Calculated properties

Task: estimate the ωB97M-V//ωB97X-D3(BJ) result for the reactant complex of the gas-phase reaction Ru(tmm)(CO)2 + HOSiH2OSiH2OH → RuH(OSiH2OSiH2OH)(tmm)(CO)2 (singlet; second reactant: a molecular model of a pair of neighbouring silanols; surface modeled: silica; tmm: trimethylenemethane) (remark: not checked against measurements).
Answer: enthalpy minus the summed enthalpies of the isolated reactants, all at 298 K -129.0 kJ/mol